| Crystal | Symmetry | Theory | Result |
|---|---|---|---|
| N5Ta4 | No. 87 | PBEsol+SOC | temperature coefficient of resistivity at room temperature 0.39 % per K; resistivity ρ at T = 77 K 5.6 μΩ cm; ρ_wire (8 nm, 300 K, best of three axes) 22 μΩ cm; current-weighted MFP at room temperature 4.6 nm; Drude momentum relaxation time at room temperature 4.5 fs; electron thermal conductivity k_e at room temperature (WF law) 20 W/mK |
| BaMg2S3 | No. 71 | r2SCAN | root mean square displacement (RMSD) of Ba along the crystallographic a axis at 298 K 0.100 Å; r.m.s. amplitude of vibration of barium parallel to the b axis at 298 K 0.120 Å; square root of the c-axis mean-square displacement (MSD) of Ba at 298 K 0.108 Å; root mean square displacement (RMSD) of Mg along the crystallographic a axis at 298 K 0.101 Å; r.m.s. amplitude of vibration of magnesium parallel to the b axis at 298 K 0.101 Å; square root of the c-axis mean-square displacement (MSD) of Mg at 298 K 0.091 Å |